DFT results

## montroydite (mercury monoxide) (Pnma, #62)
r2SCAN+rVV10 results
energy above hull: 0.0 meV/atom
cohesive energy: 2.24 eV/atom
density: 11.23 g/cm³
formation energy with spin-orbit coupling: -0.448 eV/atom
measured: cohesive energy 401.32 kJ/mol (298 K), density 11.23 g/cm³ (montroydite, 298 K), formation enthalpy -21.71 kcal/mol (montroydite, red form)

## V<sub>2</sub>NiRh<sub>3</sub> (Cmmm, #65)
DFT-r2SCAN results
states at the Fermi level: 0.73 per eV per atom

## Na<sub>4</sub>Np<sub>3</sub>ZrS<sub>8</sub> (R-3m, #166)
DFT-r2SCAN results
nearest neighbours (Zr–S): 2.66 Å
nearest neighbours (Np–S): 2.79 Å
nearest neighbours (Na–S): 2.88 Å

## ordered Ba<sub>0.5</sub>Sr<sub>0.5</sub>Br<sub>2</sub> (R-3m, #166)
r2SCAN+rVV10 results
electron effective mass: 0.53 electron masses

## HfZr<sub>2</sub>NbN (P4/mmm, #123)
DFT-r2SCAN results
field gradient Vzz (N): -0.63 ×10²¹ V/m²
field gradient's asymmetry (N): 0.00
quadrupole coupling size (N): 0.313 MHz
highest NQR line (N): 0.234 MHz

## Nb<sub>6</sub>RuIr<sub>5</sub> (C2/m, #12)
DFT-r2SCAN results
states at the Fermi level: 0.82 per eV per atom

## Ag<sub>6</sub>Te<sub>2</sub>Se (C2/m, #12)
DFT-r2SCAN results
reflectance (450 nm): 32 %
reflectance (550 nm): 33 %
reflectance (633 nm): 34 %
reflectance (650 nm): 34 %

## Ba<sub>3</sub>PN (P6<sub>3</sub>/mmc, #194)
DFT-HSE06 results
computed least direct gap: 1.49 eV
computed band gap with spin-orbit coupling: 1.48 eV